DFT results

compound  space group  case  method  result
beryllium silver titanium selenide BeAg2TiSe4  I-4, No. 82  -  SevenNet-0 (machine-learned potential)  volume 24 A^3/atom
NaLiAg2HfS4  P-42m  +1% biaxial strain in the (001) plane  PBEsol  εs 7
lithium strontium silver oxide LiSr2AgO4  P4/mmm, No. 123  -1.5% [001] uniaxial strain  HSE06  volume 14 A^3/atom
lanthanum yttrium silicide LaY2Si6  R-3m, No. 166  -  LDA  enthalpy of formation -0.6 eV/atom